DFT results

Formula; System; Method; d_min(Na-Mo) at the Na solute [angstrom]; Bader charge of the Na solute [e]; Voronoi polyhedral volume of the Na solute atom [Å3]
sodium solute at the Σ5 (210)[001] coincidence-site-lattice symmetric tilt boundary in bcc molybdenum; ground-state solute position, one solute per 0.89 nm² of boundary; r²SCAN; 2.88; 0.73; 19.5